| Formula | Case | Method | Remark | Thermodynamic charge transition level ε(+1/0) relative to the valence band maximum of monolayer WSe2 [eV] | Trap depth ε(+1/0) below the monolayer WSe2 CBM [eV] | Fermi level above the amorphous Al2O3 VBM at which charge states +1 and 0 have equal formation energy [eV] | E_CBM(a-Al2O3) − ε(+1/0) [eV] |
|---|---|---|---|---|---|---|---|
| V_O near the a-Al2O3/1L-WSe2 interface | 1.7 Å from interface 1 in a-Al2O3, coordinated by 3 Al | HSE06+D3(BJ) | one site in one model; one charge is only metastable; this method missed its lab check | -0.08 | 1.83 | 2.31 | 3.13 |